crystal	case	theory	remark	reaction energy (electronic) [eV]	Gibbs free energy of reaction at 200 °C and 1 bar partial pressure of each gas [eV]	Gibbs free energy of reaction at 300 °C and 1 bar partial pressure of each gas [eV]	Gibbs free energy of reaction at 400 °C and 1 bar partial pressure of each gas [eV]
reaction Ir(hfac)(CO)2(g) + 1/2 N2H4(g) → Ir(s) + 2 CF3CHO(g) + HCN(g) + 2 CO(g)	hfac: hexafluoroacetylacetonate	rev-vdW-DF2	this method missed its lab check, putting depositions too far uphill	3.20	0.01	-0.58	-1.17
the reaction Ni(Me-amd)2(g) + 2 N2H4(g) → Ni(s) + 8 HCN(g) + 9 H2(g)	Me-amd: N,N'-dimethylacetamidinate	RPBE//rev-vdW-DF2	this method missed its lab check, putting depositions too far uphill	9.49	-2.23	-4.15	-6.09
reaction 1/2 [Cu(iPr-amd)]2(g) + 7/6 AlI3(g) → Cu(s) + 7/6 AlI(g) + CH3CH(CH3)NCHCH3(g) + 2/3 CH2CCH2(g) + HCN(g) + 7/3 HI(g)	iPr-amd: N,N'-diisopropylacetamidinate	rev-vdW-DF2	this method missed its lab check, putting depositions too far uphill	7.23	3.24	2.52	1.81
the reaction Mo(N(CH3)2)4(g) + 4 NH3(g) → Mo(s) + 8 HCN(g) + 14 H2(g)	-	optB88-vdW//rev-vdW-DF2	this method missed its lab check, putting depositions too far uphill	15.94	1.71	-0.56	-2.87
the reaction W(CO)6(g) + 3 H2O2(g) → W(s) + 6 CO2(g) + 3 H2(g)	-	RPBE//rev-vdW-DF2	this method missed its lab check, putting depositions too far uphill	-10.26	-13.34	-13.86	-14.39
reaction MoBr4(gas) + 12 SiHCl3(gas) ⟶ MoSi2(solid) + 4 SiBrCl3(gas) + 6 SiCl4(gas) + 6 H2(gas)	-	optB88-vdW//rev-vdW-DF2	this method missed its lab check, putting depositions too far uphill	-2.63	-3.47	-3.60	-3.73
reaction Ru(dmpd)2(g) + 1/2 CH3OH(g) → Ru(s) + 2 Hdmpd(g) + 1/2 CO(g)	Hdmpd: 2,4-dimethyl-1,3-pentadiene, dmpd: 2,4-dimethylpentadienyl	rev-vdW-DF2	this method missed its lab check, putting depositions too far uphill	-0.43	-1.65	-1.90	-2.14
the reaction TiI4(g) + 1/2 H2(g) + NH3(g) → TiN(s) + 4 HI(g)	-	RPBE//rev-vdW-DF2	this method missed its lab check, putting depositions too far uphill	2.14	0.91	0.74	0.56
reaction 1/2 [CoCl2]2(g) + 2/3 SiH3CH3(g) → Co(s) + 2/3 SiCl3CH3(g) + H2(g)	-	r2SCAN+rVV10//rev-vdW-DF2	this method missed its lab check, putting depositions too far uphill	-2.03	-2.08	-2.09	-2.09
reaction Ni(dmap)2(g) + 3 SiH2Cl2(g) → NiSi2(s) + CH3N(CH3)CH2C(CH3)O(g) + CH3CHCH2(g) + CH3NCH2(g) + SiCl2(g) + H2(g) + 4 HCl(g) + H2O(g)	dmap: 1-dimethylamino-2-propoxide	r2SCAN+rVV10//rev-vdW-DF2	this method missed its lab check, putting depositions too far uphill	5.59	0.53	-0.43	-1.39
reaction 4 Al(CH3CH(CH2)CH3)3(g) + TiCpCl3(g) → TiAl(s) + 3 AlCl(g) + 12 CH3C(CH2)CH3(g) + 5/3 CH3CCH(g) + 31/6 H2(g)	-	optB88-vdW//rev-vdW-DF2	this method missed its lab check, putting depositions too far uphill	15.72	1.64	-0.91	-3.46
reaction 1/14 Mo5Si3(s) + SiH2I2(g) → 5/14 MoSi2(s) + 1/2 SiI4(g) + H2(g)	-	r2SCAN+rVV10//rev-vdW-DF2	not checked against measurements	-0.36	-0.52	-0.55	-0.58
reaction 2 Ni(CH2CHCH2)Cp(g) + 6 Al(CH3)2Cl(g) → Ni2Al3(s) + 3 Al(CH3)Cl2(g) + 7 C2H2(g) + 11 CH3(g)	-	r2SCAN+rVV10//rev-vdW-DF2	this method missed its lab check, putting depositions too far uphill	29.22	18.58	16.70	14.81